1. BaBr2F2Pb [#99]: DFT-r2SCAN ΔEf -2.71 eV per atom
2. As4Si3 [#227]: DFT-PBEsol ΔEf 0.12 eV per atom
3. BiS4Tl3 [#139]: DFT-PBEsol ΔEf -0.29 eV per atom
4. V3CrRu4 [Im-3m]: DFT-PBEsol ΔEf -0.13 eV per atom
5. BaMgSe2 [#63]: DFT-r2SCAN ΔEf -1.91 eV per atom
6. InMgNiRh [#216]: WC ΔEf -0.33 eV per atom
7. Hf2Zr8CuAu [I4/mmm]: DFT-r2SCAN ΔEf -0.10 eV per atom
8. Al5As4Sb [#119]: DFT-r2SCAN ΔEf -0.54 eV per atom
9. HfPdTi [#129]: vdW-DF3-opt2 ΔEf -0.49 eV per atom
10. GaIrV6 [#200]: DFT-PBEsol ΔEf -0.38 eV per atom
11. As2CaSi [#122]: PET-OMat-S (machine-learned potential) ΔEf -0.55 eV per atom
12. GaIn3SSeTe2 [#8]: rVV10 ΔEf -0.40 eV per atom
13. CVZr [#12]: DFT-PBEsol ΔEf -0.55 eV per atom
14. CaMgO2 [#152]: r2SCAN+D3(BJ)-ATM ΔEf -2.93 eV per atom
15. Al3CuSc2 [#166]: DFT-r2SCAN ΔEf -0.53 eV per atom
16. CCa2Cu2Ge2 [#12]: PET-OMat-S (machine-learned potential) ΔEf -0.12 eV per atom